Simulation summary

crystal	symmetry	method	result
V₄O₃F₉	P1	r²SCAN+U	pressure derivative of the band gap -24.7 meV/GPa; theoretical change in band gap per unit volumetric strain 0.59 eV; theoretical hydrostatic deformation potential of the lowest direct gap (dE/d ln V) 0.66 eV; logarithmic derivative of the magnetic moment with respect to volume 0.04; bulk modulus B 24.0 GPa
Ba₂AuP	R3̄m	r²SCAN+rVV10	nearest-neighbour bond length d(Ba–P) 3.18 Å; nearest-neighbour bond length d(Ba–Au) 3.42 Å
BaSr2Ir	Cmcm	r²SCAN+rVV10	dip position in the reflection spectrum 480 nm; minimum reflectance of the dip 42 %
CsCaNpCl6	P-31c	r²SCAN+U	distance to the convex hull 49 meV atom⁻¹; density ρ 3.02 g cm⁻³